First-principles data

MgLaNO(100) surface in Pca2_1, #29, 8.5 Å film by r2SCAN+D3(BJ)-ATM => calculated bandgap 2.1 eV
Sc2RuIn(110) surface in P4/mmm, #123, 9.2 Å film by AM05 => calculated bandgap 0.0 eV
Cu2InAlS2Se2 in C2, #5 by HSE06 => calculated bandgap 1.8 eV
Cs2PtHgBr6(100) surface in I4/mmm, #139, 15.6 Å film by HSE12 => calculated bandgap 2.4 eV